Computed values

According to r2SCAN, a (0 0 1) slab of weberite-type Ag2O7Te2 has a surface energy of 0.82 J/m2. According to r2SCAN, the Re-Mn-Ir compound ReMnIr6 (space group P4/mmm) has a density of 20.45 g/cm³, an energy above competing phases of -16 meV/atom, a cohesive energy of 6.93 eV/atom and a states at Fermi level of 0.61 per eV per atom. At the r2SCAN level, ScZr4N5 (space group C2/m) shows a volume of 11.9 Å³/atom. According to PET-OMATPES, in a cluster expansion on structures that the potential relaxed and DFT didn't, ZrFeCo (space group Imma) (pair: Co Fe) (remark: not scaled to DFT) has a share of antisites at 1000 K by a learned potential's cluster expansion, scaled to DFT of 50 % and an ordering energy by a learned potential's cluster expansion, scaled to DFT of 8 meV per atom.